{"compound": "monoclinic HfO2", "space_group": "P21/c", "system": "Zr on Hf's site next to interstitial N, charge 0, spin 1/2, about C1 symmetry, nucleus: Hf with 7 O at 2.09 to 2.29 Å and 1 N at 2.18 Å, 2.18 Å from the atom with the most spin", "method": "hybrid DFT (HSE06)", "remark": "this charge is never the stable one; the isotropic part lacks core polarization", "Hf-177 isotropic HFCC [MHz]": -10.1, "dipolar ¹⁷⁷Hf hyperfine coupling constant T (A∥ = a_iso + 2T) [MHz]": 0.73}